First-principles data

At the r²SCAN+U shifted to the HSE06 gap level, Co4LaSr3O12 (Pm) shows a theoretical absorption onset energy minus bandgap of 0.13 eV, a direct-transition absorption onset at α = 10 × 10⁴ cm⁻¹ of 3.30 eV, a coefficient of direct absorption for 589 nm light of 0.00 per μm and a limiting efficiency of a 0.5-micrometre-thick solar cell based on the direct absorption spectrum of 14.8 %.
At the r2SCAN level, Ca2SbO2Se2 (C2/m) shows a Se 4p electron count per atom (filled states) of 4.8 and an E_F-referenced center of mass of the occupied Se 4p partial DOS of -3.01 eV.
According to r²SCAN shifted to the HSE06 gap, Dy2OSeF2 (P63/m) has a static refractive index n(0) of 2.12, a clamped-ion dielectric permittivity ε(∞) of 4.50, a refractive index at 589 nm of 2.19, a static electronic birefringence of 0.105, an optical anisotropy Δn (589 nm) of 0.127 and a V-number of 23.
According to r2SCAN, ScFe2Ga2C (P4/mmm) has a Sc 3d electron count per atom (filled states) of 1.9, an E_F-referenced center of mass of the occupied Sc 3d partial DOS of -2.05 eV, a Fe 3d electron count per atom (filled states) of 6.7, an E_F-referenced center of mass of the occupied Fe 3d partial DOS of -2.93 eV, a Ga 4s electron count per atom (filled states) of 1.1 and an E_F-referenced center of mass of the occupied Ga 4s partial DOS of -7.65 eV.
At the r2SCAN level, Ba3YPtRuO9 (C2/m) shows an effective mass of electrons along the crystallographic b axis of 0.99 m_e and an effective mass of electrons at an angle of 7° to the crystallographic c axis of 33 m_e.
At the r2SCAN level, PdScAs (P-62m) shows an ε_1 at 633 nm of 11 and an optical dielectric constant (imaginary part, 633 nm) of 17.
According to r²SCAN + spin-orbit coupling, Al2Au2Se3S (C2) has a bandgap (r2SCAN, SOC included) of 2.14 eV.
According to r²SCAN+U+rVV10 shifted to the HSE06 gap, CrRb2Cl3F (Immm) has a static refractive index n(0) of 1.65, a clamped-ion dielectric permittivity ε(∞) of 2.73, a refractive index at 589 nm of 1.68, a static electronic birefringence of 0.126, an optical anisotropy Δn (589 nm) of 0.173 and a V-number of 22.
At the r²SCAN+rVV10 level, InBa5I4 (I4/m) shows an average Ba Bader charge of 1.21 e, an average In Bader charge of -2.18 e and an average I Bader charge of -0.97 e.
According to r²SCAN shifted to the HSE06 gap, Na4CuTeO6 (C2/c) has a direct-transition absorption onset at α = 1 × 10⁴ cm⁻¹ of 3.92 eV, a theoretical absorption onset energy minus bandgap of 0.20 eV, a direct-transition absorption onset at α = 10 × 10⁴ cm⁻¹ of 4.20 eV, a coefficient of direct absorption for 589 nm light of 0.00 per μm and a limiting efficiency of a 0.5-micrometre-thick solar cell based on the direct absorption spectrum of 0.1 %.
At the r²SCAN+U level, PuNpO4 (R-3m) shows a Np spin moment magnitude (with SOC) of 2.52 Bohr magnetons, a Pu spin moment magnitude (with SOC) of 3.53 Bohr magnetons and a total spin magnetization with SOC of 6.72 μB per formula unit.
According to r2SCAN, GaZn7Ag4 (P-3m1) has an interband ε_2 at 3 eV of 8.8 and an interband ε_2 at 5 eV of 2.4.
At the r²SCAN shifted to the HSE06 gap level, CuZrNS (R-3m) shows a theoretical absorption onset energy minus bandgap of 1.50 eV, a direct-transition absorption onset at α = 10 × 10⁴ cm⁻¹ of 3.11 eV, a coefficient of direct absorption for 589 nm light of 0.00 per μm and a limiting efficiency of a 0.5-micrometre-thick solar cell based on the direct absorption spectrum of 2.6 %.
According to r2SCAN, NaCu2MnBr6 (C2/c) has an average spin moment m_s per Mn site including the moments it induces of 3.99 Bohr magnetons.
According to r²SCAN+rVV10, InBa3O (Pm-3m) has a second-order elastic constant C11 of 53.0 GPa, a second-order elastic constant C12 of 27.8 GPa and a second-order elastic constant C44 of 21.7 GPa.
According to r²SCAN+rVV10, AlNSBr3 (P21/c) has an electron effective mass m* of 13.00 m_e.